Computed values

## adsorbate-free Ru(0001), C atom (bonded to H, 2 C and Hf; one of 5 alike) of intact adsorbed HfCp(NMe2)3, coverage 0.99 per nm²
PBEsol ΔSCF on r2SCAN+rVV10 geometries results
remark: its lab check passed, but had no case like this; the hole is probably overscreened in this small cell; a charge-transfer final state, so the main line may lie higher
E_B(C 1s) (E_F = 0, calibrated to one experimental line): 285.19 eV

## bare Ir(111), C atom (in C4CrO4; bonded to O and Cr; one of 3 alike) of reacted Cr(CO)6 (split into C4CrO4 (on Ir) and 2 × CO (on Ir)), coverage 0.98 per nm²
PBEsol ΔSCF on r2SCAN+rVV10 geometries results
remark: its lab check passed, but had no case like this; other products may be lower
E_B(C 1s) (E_F = 0, calibrated to one experimental line): 285.36 eV

## bare monoclinic HfO2(-111), C atom (in C5H7O2; bonded to 3 H and C; one of 2 alike) of reacted acetylacetone (enol) (split into C5H7O2 (on Hf) and H (on O)), coverage 0.76 per nm²
r2SCAN ΔSCF on r2SCAN+rVV10 geometries results
remark: its lab check passed, but had no case like this; other products may be lower
C 1s binding energy (referenced to the vacuum level of the adsorbate-free surface, calibrated to one measured line): 290.25 eV

## dehydrated a-SiO2 surface carrying free OH groups (1.4 per nm²) alongside strained, exposed Si atoms, C atom (bonded to 3 H and Hf) of intact adsorbed Hf(MeCp)2Me(OMe), coverage 0.69 per nm²
PBEsol ΔSCF on r2SCAN+rVV10 geometries results
remark: its lab check passed, but had no case like this; one small patch, and a learned potential made the glass; the surface is metastable, as it has a lower form
C 1s binding energy (referenced to the vacuum level of the adsorbate-free surface, calibrated to one measured line): 288.28 eV

## Mo(110), with half a layer of O in threefold hollows (2×1), C atom (in CO; bonded to O, and to 2 Mo of the surface) of reacted tricarbonyl(1,3-cyclohexadiene)ruthenium (split into C8H8O2Ru (on Mo and O) and CO (on Mo)), coverage 0.89 per nm²
RPBE ΔSCF on r2SCAN+rVV10 geometries results
remark: its lab check passed, but had no case like this; other products may be lower
E_B(C 1s) (E_F = 0, calibrated to one experimental line): 285.17 eV

## bare α-Al2O3(0001), C atom (in C4H12NSi; bonded to 3 H and N; one of 2 alike) of reacted SiMe2(NMe2)2 (split into C4H12NSi (on Al and O) and C2H6N (on Al)), coverage 0.73 per nm²
HSE06 ΔSCF on r2SCAN+rVV10 geometries results
remark: its lab check passed, but had no case like this; other products may be lower
C 1s binding energy (referenced to the vacuum level of the adsorbate-free surface, calibrated to one measured line): 290.94 eV

## gaseous ethyldimethylamine (NEtMe2), C atom (bonded to 3 H and C), isolated molecule
PBEsol ΔSCF on r2SCAN+rVV10 geometries results
C 1s BE (vs. E_vac, one-point calibration to experiment): 290.53 eV
carbon 1s core-electron binding energy shift (ΔCEBE) from C bonded to 4 H in gaseous CH4: -0.31 eV

## bare Si(100) p(2×2) surface with tilted dimers, C atom (bonded to O and 2 C, and to Si of the surface) of intact adsorbed acetylacetone (enol), coverage 0.85 per nm²
HSE06 ΔSCF on r2SCAN+rVV10 geometries results
remark: at best metastable, as a reacted form is lower
C 1s binding energy (referenced to the vacuum level of the adsorbate-free surface, calibrated to one measured line): 290.68 eV

## bare anatase-phase TiO2 (101) substrate, C atom (bonded to 3 H and O) of intact adsorbed MeOH, coverage 0.86 per nm²
HSE06 ΔSCF on r2SCAN+rVV10 geometries results
C 1s binding energy (referenced to the vacuum level of the adsorbate-free surface, calibrated to one measured line): 292.40 eV

## amorphous InGaZnO4 with a surface OH density of 6.9 nm⁻², C atom (bonded to 3 H and Ga; one of 3 alike) of intact adsorbed GaMe3, coverage 0.86 per nm²
HSE06 ΔSCF on r2SCAN+rVV10 geometries results
remark: its lab check passed, but had no case like this; one small patch, and a learned potential made the glass; the surface is metastable, as it has a lower form; at best metastable, as a reacted form is lower
C 1s binding energy (referenced to the vacuum level of the adsorbate-free surface, calibrated to one measured line): 288.29 eV

## gaseous ethylbenzene (PhEt), C atom (bonded to H and 2 C; the 3rd highest in binding energy of 3 such; one of 2 alike), isolated molecule
r2SCAN ΔSCF on r2SCAN+rVV10 geometries results
C 1s BE (vs. E_vac, one-point calibration to experiment): 289.99 eV
carbon 1s core-electron binding energy shift (ΔCEBE) from C bonded to 4 H in gaseous CH4: -0.85 eV
C 1s BE shift, initial-state part (reference: C bonded to 4 H in gas-phase CH4): 0.59 eV
C 1s BE shift due to final-state effects, referenced to C with 4 bonded H neighbors in CH4 vapor: -1.44 eV

## adsorbate-free W(110), C atom (bonded to H and 2 C) of intact adsorbed RuCp2, coverage 0.88 per nm²
PBEsol ΔSCF on r2SCAN+rVV10 geometries results
remark: its lab check passed, but had no case like this; partly dissociated, with a bond stretched by over 18%
E_B(C 1s) (E_F = 0, calibrated to one experimental line): 284.36 eV

## bare (110) face of RuAl, C atom (in CO; bonded to O, and to Ru of the surface) of reacted W(CO)6 (split into C4O4W (on Al and Ru) and 2 × CO (on Ru)), coverage 1.00 per nm²
PBEsol ΔSCF on r2SCAN+rVV10 geometries results
remark: its lab check passed, but had no case like this; other products may be lower
E_B(C 1s) (E_F = 0, calibrated to one experimental line): 285.67 eV

## bare Ge(100) p(2×2) surface with tilted dimers, C atom (in C2H6In; bonded to 3 H and In; one of 2 alike) of reacted InMe3 (split into C2H6In (on Ge) and CH3 (on Ge)), coverage 0.78 per nm²
r2SCAN ΔSCF on r2SCAN+rVV10 geometries results
remark: its lab check passed, but had no case like this; other products may be lower
C 1s binding energy (referenced to the vacuum level of the adsorbate-free surface, calibrated to one measured line): 288.47 eV